Calculated properties

Q: What does r²SCAN+U give for Sr$_{3}$Fe$_{2}$TeO$_{9}$ in P$\bar{3}$m1, no. 164?
A: The effective mass of electrons is 2.80 mₑ.

Task: estimate the r²SCAN+U result for TbMn$_{2}$O$_{5}$ in Pbam, no. 55.
Answer: effective mass of electrons 4.80 mₑ

Task: estimate the r²SCAN+U result for CuCr$_{2}$O$_{4}$H in P$\bar{6}$m2, no. 187.
Answer: effective mass of electrons 1.60 mₑ

Q: What does r²SCAN give for Na4Au2AsP in Amm2?
A: The effective mass of electrons is 0.19 mₑ.

Q: What does r²SCAN give for vanadium dioxyfluoride (VO$_{2}$F) in P2$_{1}$2$_{1}$2$_{1}$, no. 19?
A: The effective mass of electrons is 2.50 mₑ.

Q: What does r²SCAN+U give for NH$_{5}$VSe$_{2}$O$_{7}$ in P2$_{1}$/m, no. 11?
A: The effective mass of electrons is 5.10 mₑ.

Task: estimate the r²SCAN+rVV10 result for C10H11BrN3O3Re in P-1.
Answer: effective mass of electrons 5.50 mₑ

Task: estimate the r²SCAN result for Sr2PbV2O8 in R3m.
Answer: effective mass of electrons 2.00 mₑ

Task: estimate the r²SCAN result for Tl$_{2}$NpO$_{2}$F$_{4}$ in C2/m, no. 12.
Answer: effective mass of electrons 28.00 mₑ

Task: estimate the r²SCAN result for CsRbK$_{2}$Sb$_{2}$O$_{5}$ in Cm, no. 8.
Answer: effective mass of electrons 1.80 mₑ

Q: What does r²SCAN+U give for Na$_{2}$NiCl$_{2}$F$_{2}$ in C2/m, no. 12?
A: The effective mass of electrons is 4.30 mₑ.

Q: What does r²SCAN+rVV10 give for La$_{2}$NIBr$_{2}$ in C2/m, no. 12?
A: The effective mass of electrons is 2.40 mₑ.